First-principles data

formula	space group	functional	result
TaNbO4	I4_1	DFT-r2SCAN	density 8.00 g/cm³; energy above competing phases 47 meV/atom; cohesive energy 7.13 eV/atom
TlCrO3	Pnma	r2SCAN+U+rVV10	density 9.20 g/cm³; energy above competing phases 7 meV/atom
Ga5As3Te3	Pc	DFT-r2SCAN	density 5.43 g/cm³; energy above competing phases 14 meV/atom; cohesive energy 3.10 eV/atom
Y3InTe6	Pnnm	DFT-r2SCAN	density 6.23 g/cm³; energy above competing phases 73 meV/atom; cohesive energy 4.15 eV/atom
Zr2Co2Ga	Immm	DFT-r2SCAN	density 7.69 g/cm³; energy above competing phases 52 meV/atom; cohesive energy 5.13 eV/atom; states at Fermi level 0.67 per eV per atom
La2CuAl	P21/m	DFT-r2SCAN	density 5.68 g/cm³; energy above competing phases 27 meV/atom; cohesive energy 4.12 eV/atom; states at Fermi level 0.52 per eV per atom
Ta3NbSe2	P4mm	rev-vdW-DF2	density 11.67 g/cm³; energy above competing phases 6 meV/atom; states at Fermi level 0.60 per eV per atom
Ag16Cd7PdGe8Te8Se24	Cm	r2SCAN+rVV10	density 5.89 g/cm³; energy above competing phases 58 meV/atom; cohesive energy 3.11 eV/atom